DFT results

At the MACE-MPA-0 (machine-learned potential) level, hafnium chromium arsenide (HfCrAs) [P-62m, no. 189] (remark: doubtful: it relaxed to a cell whose proportions differ from the given one's by over 8%) shows a volume of 15.8 Å^3/atom.